Calculated properties

At the r2SCAN level, the lithium palladium indium oxide LiPd2InO6 (space group No. 12) shows an E_form of -1.03 eV atom⁻¹.